Calculations on rhombohedral Ta₃Nb₃Fe₇ (R3m) with optB86b-vdW (remark: doubtful: it includes the strain energy of another functional's geometry) yield a ΔEf of -0.18 eV/atom.